DFT results

[transition-state theory on optB88-vdW//r2SCAN+rVV10] amorphous HfO2 with 6.7 OH per nm², reaction O-H* + HfCp(OMe)3 → O-Hf(C5H5)(OMe)2* + MeOH (HfCp(OMe)3 = (cyclopentadienyl)trimethoxohafnium) at a full inhibitor layer of (dimethylamino)trimethylsilane (bound by SiMe3(NMe2) + H* → SiC3H9* + C2H7N; 2.5 per nm²), less one molecule per cell,, 1.19 nm² cell, gas at 10 Pa (remark: not checked against measurements; one patch of a glass that a learned potential made; with estimated vibrations): log10 of the net rate per site in s⁻¹ at 150 °C, ignoring competing reactions = 0.5, log10 of the net rate per site in s⁻¹ at 250 °C, ignoring competing reactions = 0.1, log10 of the net rate per site in s⁻¹ at 350 °C, ignoring competing reactions = -0.5